AcIPt, ultrathin sheet
functional: PBEsol
conduction band minimum below the vacuum level: 4.0 eV

CsLi2BiBr6 (R-3), (11-20) surface, 3.5 Å film
functional: r2SCAN
conduction band minimum below the vacuum level: 5.3 eV

Ag$_{2}$Cr$_{2}$S$_{6}$Sb (No. 12), (010) surface, d$_{slab}$ = 5.4 Å
functional: LDA
conduction band minimum below the vacuum level: 5.2 eV

PbSe$_{2}$Sn$_{2}$Te (No. 156), (11$\bar{2}$0) surface, d$_{slab}$ = 8.6 Å
functional: r2SCAN+rVV10
conduction band minimum below the vacuum level: 3.7 eV

SrO (strontium monoxide) (No. 194), (10$\bar{1}$1) surface, d$_{slab}$ = 11.9 Å
functional: r2SCAN+SOC
conduction band minimum below the vacuum level: 2.4 eV
measured: SrO (Fm-3m): electron affinity 1 eV

InSbSe, ultrathin sheet
functional: PBEsol
remark: doubtful
conduction band minimum below the vacuum level: 3.8 eV

EuC$_{2}$ (europium dicarbide) (No. 139), (100) surface, d$_{slab}$ = 3.8 Å
functional: HISS
remark: doubtful
conduction band minimum below the vacuum level: 3.5 eV

rutile titanium(IV) oxide (No. 136), (001) surface, d$_{slab}$ = 4.4 Å
functional: PBEsol
conduction band minimum below the vacuum level: 4.0 eV
measured: TiO2 (rutile, P42/mnm): electron affinity 4 eV

BaF$_{6}$Mo (No. 166), (11$\bar{2}$0) surface, d$_{slab}$ = 3.7 Å
functional: HSE06
conduction band minimum below the vacuum level: 4.1 eV

Ga2Ti2O7 (P21/c), (010) surface, 4.9 Å film
functional: WC
conduction band minimum below the vacuum level: 4.1 eV

Al5NP3As (Imm2), (100) surface, 7.5 Å film
functional: HSE12s
conduction band minimum below the vacuum level: 4.0 eV

FrGaSSe (No. 2), (100) surface, d$_{slab}$ = 11.1 Å
functional: HLE16
conduction band minimum below the vacuum level: 3.0 eV

PSYZn (No. 166), ultrathin sheet, 2-layer
functional: r2SCAN+D3(BJ)
conduction band minimum below the vacuum level: 5.1 eV

perovskite calcium metastannate, (100) surface, d$_{slab}$ = 5.7 Å
functional: PBEsol
conduction band minimum below the vacuum level: 3.7 eV

CSi$_{6}$Sn (No. 8), (010) surface, d$_{slab}$ = 7.3 Å
functional: r2SCAN
conduction band minimum below the vacuum level: 4.6 eV

AsCaLi, (001) slab, around 8 angstroms thick, outermost calcium swapped out for barium
functional: LDA
conduction band minimum below the vacuum level: 1.5 eV

LaH2Cl (R-3m), sheet, 1 layer
functional: rVV10
conduction band minimum below the vacuum level: 4.1 eV

NpOS (No. 129), (100) surface, d$_{slab}$ = 9.4 Å
functional: r2SCAN
conduction band minimum below the vacuum level: 5.0 eV

As$_{4}$Ga$_{4}$InSb (No. 44), (100) surface, d$_{slab}$ = 8.3 Å
functional: HSE12
conduction band minimum below the vacuum level: 3.6 eV

AuBr$_{6}$Cs$_{2}$Mn (No. 139), (100) surface, d$_{slab}$ = 15.4 Å
functional: HISS
conduction band minimum below the vacuum level: 5.7 eV

BeNaP (No. 187), (11$\bar{2}$0) surface, d$_{slab}$ = 9.1 Å
functional: LDA
conduction band minimum below the vacuum level: 3.6 eV

TlPO$_{3}$ (thallium(I) metaphosphate) (No. 14), (001) surface, d$_{slab}$ = 12.1 Å
functional: r2SCAN
conduction band minimum below the vacuum level: 2.4 eV

CFSr (No. 12), (010) surface, d$_{slab}$ = 8.1 Å
functional: r2SCAN+rVV10
conduction band minimum below the vacuum level: 1.2 eV

SSeSn (No. 186), ultrathin sheet, 2-layer
functional: LDA
remark: doubtful
conduction band minimum below the vacuum level: 5.9 eV

O$_{2}$RbSc (No. 122), (110) surface, d$_{slab}$ = 10.5 Å
functional: HISS
conduction band minimum below the vacuum level: 1.1 eV

BaInO$_{5}$Ta (No. 15), (110) surface, d$_{slab}$ = 11.0 Å
functional: PBEsol
conduction band minimum below the vacuum level: 2.8 eV

RbBiF$_{6}$ (rubidium hexafluorobismuthate) (No. 148), (11$\bar{2}$0) surface, d$_{slab}$ = 15.7 Å
functional: LDA
conduction band minimum below the vacuum level: 6.8 eV

CdGeN2, (010) film, about 14 Å thick (on the ordered crystal's own axes)
functional: vdW-DF3-opt2
conduction band minimum below the vacuum level: 5.1 eV

HgMgS$_{2}$ (No. 166), (11$\bar{2}$0) surface, d$_{slab}$ = 5.9 Å
functional: PBEsol
conduction band minimum below the vacuum level: 3.7 eV

Hf$_{2}$PtSe$_{3}$Te$_{3}$ (No. 8), ultrathin sheet, 2-layer
functional: r2SCAN+D3(BJ)+SOC
remark: doubtful: the cells may differ in a second way, such as a distortion that only some of them made, so their differences needn't come from the stated change
conduction band minimum below the vacuum level: 4.4 eV

TiSe2, (001) film, about 8 Å thick, with S for the outermost Se
functional: HSE06
conduction band minimum below the vacuum level: 5.3 eV

Br$_{4}$HgTl$_{2}$ (No. 12), (001) surface, d$_{slab}$ = 22.2 Å
functional: LDA
conduction band minimum below the vacuum level: 3.9 eV